Calculated properties

[r²SCAN+U] MnO (space group P63/m, no. 176): computed minimum direct band gap = 1.15 eV
[HSE06 hybrid DFT] LiLuSi2N4 (space group I-4): computed minimum direct band gap = 5.72 eV
[HSE06 hybrid DFT] Y3O3ICl2 (space group C2/m): computed minimum direct band gap = 5.62 eV
[r²SCAN+U+rVV10] VF2 (space group P42/mnm): computed minimum direct band gap = 2.51 eV